Computed values

Calculations on MgCo2O4 [Fd-3m] with r²SCAN+U yield a modulus of rigidity (G) of 86 GPa and an E of 228 GPa. Calculations on Cs2HfAl2As4 [P42/mcm] with r²SCAN+rVV10 yield a modulus of rigidity (G) of 22.9 GPa and an E of 56 GPa. Calculations on RbEuAs2O7 [R3m] with r²SCAN yield an atomic volume of 20 A^3/atom. Calculations on CdHg2Se2Cl2 [I2_12_12_1, No. 24] with GGA-PBE yield a computed lowest direct bandgap of 2.10 eV. Calculations on Heusler SnNi2Lu with r²SCAN yield a magnetic moment of 0.0 Bohr magnetons per atom. With GGA-PBE, we obtain for UTa5Si3 [C222] a theoretical density of 13.39 g/cc, an energy relative to competing phases of 56 meV per atom, a cohesive energy of 7.23 eV/atom and a N(EF) of 0.86 per eV per atom. Calculations on Ba8Mn2O9 [P-4m2] with r²SCAN yield an atomic volume of 20 A^3/atom. Calculations on CdI2-type MnI2 with r²SCAN+rVV10 yield an atomic volume of 33 A^3/atom. With optB86b-vdW, we obtain for ZrSiBr [P4/nmm, No. 129] a ΔHf of -0.9 eV/atom. With r²SCAN, we obtain for Y6Co2In [Immm] a magnetic moment of 0.0 Bohr magnetons per atom. With r²SCAN, we obtain for TmRu3Si2 [P6/mmm] an atomic volume of 16 A^3/atom. Calculations on scheelite-type NaIO4 with r²SCAN yield a theoretical density of 4.25 g/cc, an energy relative to competing phases of 111 meV per atom and a cohesive energy of 2.97 eV/atom. Measurements on it find a density of 4.174 g/cm³ (H0_4, tetragonal). Calculations on wurtzite-stannite ZnCu2GeS4 [Pmn2_1, No. 31] with r²SCAN yield an atomic volume of 19 A^3/atom. Calculations on TiKF5 [Imm2, No. 44] with r²SCAN yield a magnetic moment of 0.0 Bohr magnetons per atom. Calculations on KPO3 [P212121] with r²SCAN yield an electronic dielectric permittivity εel (r2SCAN meta-GGA) of 2.20. With r²SCAN, we obtain for PrNa3O3 [P6_3/mmc, No. 194] (remark: 4f levels left out) a computed lowest direct bandgap of 1.74 eV. With r²SCAN+U+rVV10, we obtain for TcVCl6 [P-1, No. 2] a magnetic moment of 0.8 Bohr magnetons per atom. Calculations on U2Fe3K2O10 [P1, No. 1] with r²SCAN+U (remark: the magnetic order is undecided) yield a magnetic moment of 0.0 Bohr magnetons per atom. With r²SCAN, we obtain for Bi2AgNaO4 [C2, No. 5] an atomic volume of 16 A^3/atom. With r²SCAN+U, we obtain for Fe2CuO4 [R3m, No. 160] an atomic volume of 11 A^3/atom. Calculations on BaLiN [I4/mmm, No. 139] with r²SCAN+rVV10 yield a ΔHf of -0.3 eV/atom. With HSE, we obtain for BiSn3Cs3 [R3m, No. 160] a computed lowest direct bandgap of 1.46 eV. Calculations on Pt3Ti2 [I4_1/a, No. 88] with GGA-PBE yield a ΔHf of -0.9 eV/atom. With r²SCAN, we obtain for NaSi [P-43n] an εs of 13.